Simulation summary

mTASK run on ScTaO4(010) surface in #31, film thickness 12.6 Å finished: electron affinity χ = 1.77 eV
DFT (r2SCAN) run on LaSbO4(001) surface in #15, film thickness 6.1 Å finished: electron affinity χ = 3.17 eV
DFT (LDA) run on SbS2 in C2/m, sheet, 2 layers (remark: doubtful) finished: electron affinity χ = 4.23 eV
DFT (r2SCAN) run on Sr2CaIn2As4(010) surface in #12, film thickness 8.5 Å finished: electron affinity χ = 3.56 eV
DFT-PBEsol run on RbIn4I5(100) surface in #87, film thickness 10.9 Å finished: electron affinity χ = 2.79 eV
HISS+SOC run on KInTe2(100) surface in #140, film thickness 17.1 Å finished: electron affinity χ = 3.82 eV
DFT-PBEsol run on K5H3F2 in C2/m, (010) surface, 5.8 Å film finished: electron affinity χ = 0.85 eV
DFT (r2SCAN) run on Mg3Zn3S5Se(010) surface in #8, film thickness 11.8 Å finished: electron affinity χ = 3.10 eV
DFT (LDA) run on MoSSe in Pmma, sheet, 1 layer finished: electron affinity χ = 4.34 eV
PBEsol+D3(BJ) run on BSe in R3m, sheet, 4 layers finished: electron affinity χ = 2.76 eV
DFT (LDA) run on AsO2, P substituting for O (site 1 of 3) in a sheet, 1 in 16 (remark: doubtful) finished: electron affinity χ = 6.53 eV
DFT (r2SCAN) run on GeSc2Te4(100) surface in #119, film thickness 14.6 Å finished: electron affinity χ = 4.20 eV
DFT-PBEsol run on Ga2Al2BAs5 in R3m, (11-20) surface, 7.8 Å film finished: electron affinity χ = 4.27 eV
hybrid DFT (HSE06) run on Ag2HgSiSe3Te(010) surface in #8, film thickness 8.3 Å finished: electron affinity χ = 4.12 eV
mBEEF run on Ba2PdSe in R-3m, (11-20) surface, 4.6 Å film finished: electron affinity χ = 2.05 eV
DFT (LDA) run on Mg2Zn3Se2Te3(11-20) surface in #160, film thickness 4.3 Å finished: electron affinity χ = 3.33 eV